Calculated properties

When Cs2HfCl6 (Fm-3m) is calculated with PBE, the lowest optical phonon at the zone centre (negative if imaginary) is 31.87 cm⁻¹, the mean electronic relative permittivity is 2.695, the long-wavelength refractive index (mean over directions) is 1.642 and the birefringence (extraordinary less ordinary index) is 0.000.